| Compound | Symmetry | System | Functional | Remark | Result | expt. |
|---|---|---|---|---|---|---|
| ZrTiS6 | No. 6 | 2D sheet, 1L | PBE+D3(BJ) | doubtful | E_vac − E_VBM 5.8 eV | - |
| beta-gallium(II) sulfide | No. 194 | 2D sheet, 2-layer slab | PBEsol+D3 | - | me* 0.49 m_0 | - |
| V2AlC MAX phase | P63/mmc | (10-10) surface, 10.1 Å film | r2SCAN | - | work function 3.9 eV | - |
| (110)-oriented cubic zinc(II) selenide surface | - | 11.9 Å thick layer | PBE+D3 | - | theoretical energy gap 1.9 eV | bulk ZnSe (zincblende, F-43m): band gap 2.7 eV (298 K) |
| PbGeCSi | R3m | - | PBEsol | - | a-axis lattice constant 3.819 Å; lattice parameter c 18.71 Å | - |
| (10-10)-oriented ScInN2 surface | No. 166 | 5.6 Å thick layer | PW91 | - | work function 4.6 eV | - |
| MgZnSn4O10 | No. 38 | substitutional Sb on the Sn site (site 1 of 2), 1-in-12 replacement | MACE-MPA-0 (machine-learned potential) | - | substitutional energy 0.9 eV | - |
| Ni | Fm-3m | (111) surface, 10.0 Å film | PBEsol | - | mean nearest-neighbour distance 2.435 Å; film thickness t from the outermost nuclear positions 7.954 Å; closest atom–atom distance 2.431 Å | - |
| Sr2ZrTiO6 | No. 87 | - | PBEsol | - | average volume per atom 13 Å^3/atom | - |
| (10-10)-oriented chromium trifluoride surface | No. 167 | 7.1 Å thick layer | HSE06 | - | E_vac − E_VBM 8.4 eV | - |
| (11-20)-oriented Ba2HF3 surface | No. 160 | 8.7 Å thick layer | PBE+D3(BJ) | doubtful: it includes the strain energy of another functional's geometry | surface energy per unit area 0.6 J/m² | - |
| Ag2CuSn | P21/m | (010) surface, 4.5 Å film | r2SCAN | doubtful: the k-mesh, or the interpolation on it, may be too coarse | electronic DOS in a window of about ±0.2 eV centered on the Fermi energy 0.418 states/eV per atom | - |
| Ga2In2AsSb3 | No. 8 | - | PBEsol | - | average volume per atom 30 Å^3/atom | - |
| (001)-oriented fcc copper surface | - | 8.9 Å thick layer | PBE | doubtful: it includes the strain energy of another functional's geometry | surface energy per unit area 1.5 J/m² | Cu (Fm-3m): mean surface energy 1.7 J/m² (approximate, solid-vapour) |
| rock-salt potassium chloride | No. 225 | substitutional Se on the Cl site, 1-in-16 replacement | PBEsol | - | a-axis lattice constant 6.247 Å; average distance from the dopant site to its 6 nearest neighbors 3.211 Å; change in average atomic volume 1.464 % | - |
| Ga3AlP3Sb | No. 25 | - | HSE06@PBE | - | theoretical energy gap 1.2 eV | - |